First-principles data

We ran DFT (PBEsol) on PdNiSi4 in P4/mmm (on the lattice of CoNiSi4) and found that its ρ<sub>0λ</sub> along c is 13.86 10⁻¹⁶ Ω m².
When L10 NiCu in P4/mmm is calculated with DFT-LDA, the ρ<sub>0λ</sub> along c is 8.909 10⁻¹⁶ Ω m².
When B2 cobalt aluminide in Pm-3m, #221 (uniaxially strained by +2% along [001]) is calculated with r2SCAN meta-GGA, the ρ<sub>0λ</sub> along c is 15.88 10⁻¹⁶ Ω m², the energy relative to the unstrained structure is 3.751 meV atom⁻¹ and the uniaxial tensile stress (negative in compression) is 4.709 GPa.
We ran DFT (PBEsol) on WVGe<sub>4</sub> in P4/mmm, #123 and found that its ρ<sub>0λ</sub> along c is 41.91 10⁻¹⁶ Ω m².
When titanium diboride in P6/mmm, #191 (same cell size and shape as ZrB<sub>2</sub>) is calculated with r2SCAN meta-GGA, the ρ<sub>0λ</sub> along c is 26.16 10⁻¹⁶ Ω m².
When WSi<sub>2</sub>C<sub>3</sub> in P3m1, #156 is calculated with r2SCAN meta-GGA, the ρ<sub>0λ</sub> along c is 53.22 10⁻¹⁶ Ω m².
We ran DFT (PBEsol) on Ru<sub>2</sub>CaP<sub>2</sub> in I4/mmm, #139 (same cell size and shape as CaNi<sub>2</sub>P<sub>2</sub>) and found that its ρ<sub>0λ</sub> along c is 10.75 10⁻¹⁶ Ω m².
When L11 PtCu in R-3m (+1% biaxial strain in the (0001) plane) is calculated with DFT (PBEsol), the ρ<sub>0λ</sub> along c is 15.98 10⁻¹⁶ Ω m², the energy relative to the unstrained structure is 3.227 meV atom⁻¹ and the half-trace of the in-plane stress tensor (compression negative) is 3.979 GPa.
We ran r2SCAN meta-GGA on hexagonal rhenium diboride in P6<sub>3</sub>/mmc, #194 and found that its ρ<sub>0λ</sub> along c is 6.338 10⁻¹⁶ Ω m².
We ran r2SCAN meta-GGA on Nb<sub>2</sub>VCN<sub>2</sub> in P-6m2, #187 and found that its ρ<sub>0λ</sub> along c is 69.40 10⁻¹⁶ Ω m², its polycrystalline Poisson's ratio ν (Hill average) is 0.244, its longitudinal sound speed in the polycrystalline material is 8.730 km s⁻¹, its transverse acoustic velocity v<sub>T</sub> in polycrystalline form is 5.076 km s⁻¹ and its θ<sub>D</sub> from elastic constants is 770.0 K.
We ran r2SCAN meta-GGA on ζ′-SnAu<sub>5</sub> and found that its ρ<sub>0λ</sub> along c is 15.74 10⁻¹⁶ Ω m².
When B2 AlIr (under biaxial strain of -1.5% in the (001) plane) is calculated with r2SCAN meta-GGA, the ρ<sub>0λ</sub> along c is 11.31 10⁻¹⁶ Ω m², the energy relative to the unstrained structure is 6.664 meV atom⁻¹ and the half-trace of the in-plane stress tensor (compression negative) is -4.436 GPa.
We ran r2SCAN meta-GGA on beryllium in P6<sub>3</sub>/mmc, #194 (under 5 GPa) and found that its ρ<sub>0λ</sub> along c is 25.47 10⁻¹⁶ Ω m².
When hexagonal tungsten carbide in P-6m2, #187 (under 5 GPa) is calculated with DFT-LDA, the ρ<sub>0λ</sub> along c is 26.42 10⁻¹⁶ Ω m².
We ran DFT (PBEsol) on silver (under biaxial strain of -0.75% in the (001) plane) and found that its ρ<sub>0λ</sub> along c is 8.323 10⁻¹⁶ Ω m².
We ran DFT (PBEsol) on B1 titanium carbide (under biaxial strain of -1.6% in the (001) plane) and found that its ρ<sub>0λ</sub> along c is 22.79 10⁻¹⁶ Ω m², its energy relative to the unstrained structure is 10.17 meV atom⁻¹ and its half-trace of the in-plane stress tensor (compression negative) is -10.85 GPa.
We ran r2SCAN meta-GGA on Ni2Al3 in P-3m1 (on the lattice of Pt2Al3) and found that its ρ<sub>0λ</sub> along c is 24.17 10⁻¹⁶ Ω m².
We ran r2SCAN meta-GGA on MoWHfC<sub>2</sub> in R3m, #160 (same cell size and shape as TiWMoC<sub>2</sub>) and found that its ρ<sub>0λ</sub> along c is 7.438 10⁻¹⁶ Ω m².
When hcp Mg in P63/mmc is calculated with DFT (PBEsol), the ρ<sub>0λ</sub> along c is 9.030 10⁻¹⁶ Ω m².
When L12 trinickel silicide (uniaxially strained by +1.6% along [111]) is calculated with r2SCAN meta-GGA, the ρ<sub>0λ</sub> along c is 23.78 10⁻¹⁶ Ω m², the energy relative to the unstrained structure is 2.970 meV atom⁻¹ and the uniaxial tensile stress (negative in compression) is 5.649 GPa.
When ordered Ta<sub>0.5</sub>Nb<sub>0.5</sub>Si<sub>2</sub> in P4/mmm, #123 is calculated with DFT (PBEsol), the ρ<sub>0λ</sub> along c is 15.61 10⁻¹⁶ Ω m² and the polycrystalline Poisson's ratio ν (Hill average) is 0.205.
When ordered RuGe<sub>0.5</sub>Si<sub>0.5</sub> in P4/mmm, #123 is calculated with DFT (PBEsol), the ρ<sub>0λ</sub> along c is 17.89 10⁻¹⁶ Ω m², the polycrystalline Poisson's ratio ν (Hill average) is 0.323, the longitudinal sound speed in the polycrystalline material is 6.361 km s⁻¹, the transverse acoustic velocity v<sub>T</sub> in polycrystalline form is 3.253 km s⁻¹, the θ<sub>D</sub> from elastic constants is 462.5 K and the average electron speed at the Fermi level is 8.493 10⁵ m/s.
When beta-molybdenum diboride in R-3m, #166 (under biaxial strain of +0.5% in the (0001) plane) is calculated with r2SCAN meta-GGA, the ρ<sub>0λ</sub> along c is 6.890 10⁻¹⁶ Ω m², the energy relative to the unstrained structure is 0.933 meV atom⁻¹ and the half-trace of the in-plane stress tensor (compression negative) is 3.111 GPa.
When AlNbC in P4/nmm, #129 is calculated with DFT (PBEsol), the ρ<sub>0λ</sub> along c is 15.67 10⁻¹⁶ Ω m².
We ran DFT (PBEsol) on Ta2GeSi3 in P4mm (on the lattice of W2GeSi3) and found that its ρ<sub>0λ</sub> along c is 14.91 10⁻¹⁶ Ω m².
We ran DFT (PBEsol) on RuO2 in P42/mnm (+1% biaxial strain in the (001) plane) and found that its ρ<sub>0λ</sub> along c is 11.04 10⁻¹⁶ Ω m², its energy relative to the unstrained structure is 2.722 meV atom⁻¹ and its half-trace of the in-plane stress tensor (compression negative) is 4.067 GPa.
We ran r2SCAN meta-GGA on TaN in P-62m (at 9 GPa) and found that its ρ<sub>0λ</sub> along c is 38.79 10⁻¹⁶ Ω m².
We ran DFT (PBEsol) on delta-Pd2Al3 in P-3m1 and found that its ρ<sub>0λ</sub> along c is 17.90 10⁻¹⁶ Ω m².
We ran DFT-LDA on Al<sub>2</sub>RuCo in P4/mmm, #123 (SL with (m, n) = (1, 1)) and found that its ρ<sub>0λ</sub> along c is 10.28 10⁻¹⁶ Ω m².
When cubic rhenium trioxide ((111)-plane biaxial strain: -3%, cell clamped out of plane) is calculated with r2SCAN meta-GGA, the ρ<sub>0λ</sub> along c is 12.07 10⁻¹⁶ Ω m², the energy relative to the unstrained structure is 45.81 meV atom⁻¹ and the half-trace of the in-plane stress tensor (compression negative) is -19.83 GPa.
We ran PBE+D3 on rock-salt lanthanum antimonide (under biaxial strain of -2% in the (001) plane) and found that its ρ<sub>0λ</sub> along c is 90.65 10⁻¹⁶ Ω m².
We ran DFT (PBEsol) on iridium oxide in P4<sub>2</sub>/mnm, #136 ((001)-plane biaxial strain: +2.4%, cell clamped out of plane) and found that its ρ<sub>0λ</sub> along c is 16.05 10⁻¹⁶ Ω m², its energy relative to the unstrained structure is 21.82 meV atom⁻¹ and its half-trace of the in-plane stress tensor (compression negative) is 13.04 GPa.